First-principles data

* polar orthorhombic Pca21 phase of HfO2 with selenium on 1.56% of the anion sites, stress-free Hf32O63Se supercell, lowest-barrier unconstrained polarization reversal pathway found in 32 f.u.: r²SCAN (remark: not checked against measurements) activation barrier for ferroelectric switching 45.1 meV per formula unit
* vacuum-separated HfO2 (-111) slab containing 6 cation layers and constructed from the monoclinic structure (space group P21/c), with 2 H2O taken up on each face, doped with 1 La for Hf and 1 interstitial H per 44 Å² cell, dopants in the second cation layer: LDA on r2SCAN+rVV10 geometries (remark: not checked against measurements) energy of solution of hexagonal La2O3 with uptake of H2O and formation of monoclinic HfO2 0.498 eV per La